1. Sn$_{2}$S$_{3}$Se (Cm), ordered Cm structure with 33% unlike-atom pairs: PET-OMat-S (machine-learned potential) (remark: doubtful: it includes the strain energy of another functional's geometry) relative energy vs. the Cm ordering with 38% heteroatomic pairs -1.252 meV atom⁻¹